formula  symmetry  system  theory  remark  result
Nb2Ta3V2C7  R3m  -  LDA  -  density of states within about 0.4 eV of the Fermi level 0.401 states/eV per atom
CrCuO4  Cmcm  uniaxially strained by -0.8% along [100]  PBEsol  doubtful: this method may have relaxed the cell to another structure than the given one  density of states within about 0.4 eV of the Fermi level 0.424 states/eV per atom
InGa2Sb3As6  P3m1  -  AM05  -  density of states within about 0.4 eV of the Fermi level 0.316 states/eV per atom
Ni5Cu3In4  P3m1  at 4 GPa  PBEsol  -  density of states within about 0.4 eV of the Fermi level 0.536 states/eV per atom
Al2CoCu2Nb  Pmma  -  HSE06  -  density of states within about 0.4 eV of the Fermi level 0.379 states/eV per atom
Ti2Nb4Ni9  P-1  -  GAM  -  density of states within about 0.4 eV of the Fermi level 1.031 states/eV per atom
VNiO4  P2/c  uniaxially strained by -1.5% along [010]  PBEsol  -  density of states within about 0.4 eV of the Fermi level 0.437 states/eV per atom; spin polarisation near the Fermi level 32.71 %; largest spin moment on one atom 0.581 μB; energy relative to the unstrained cell 1.558 meV/atom; uniaxial stress, positive in tension -3.554 GPa
Ir7Ni2Fe2Mn  Cmm2  -  r2SCAN  -  density of states within about 0.4 eV of the Fermi level 0.941 states/eV per atom; spin polarisation near the Fermi level 2.58 %; largest spin moment on one atom 3.286 μB